Simulation summary

* cubic diindium trioxide, Vac$_{In}$-H$_{i}$ pair, charge -1, spin 1/2, on the In site with 6 O at a mean 2.19 Å, about C1 symmetry, nucleus: In with 6 O at 2.13 to 2.26 Å, 4.77 Å from the atom with the most spin: PBEsol on HSE06 geometries (remark: this charge is never the stable one) ¹¹⁵In nuclear quadrupole coupling constant -88.7 MHz, spin density integrated over the atom's Voronoi cell 0.002 electrons
* monoclinic indium gallium zinc oxide [P2/m], Hf$_{In}$-Vac$_{Ga}$ pair, Ga and Zn ordered in rows, charge -1, spin 1/2, on the In site with 6 O at a mean 2.19 Å, about C1 symmetry, nucleus: In with 6 O at 2.13 to 2.22 Å, 4.87 Å from the atom with the most spin: PBEsol on HSE06 geometries ¹¹⁵In nuclear quadrupole coupling constant 173 MHz, spin density integrated over the atom's Voronoi cell 0.000 electrons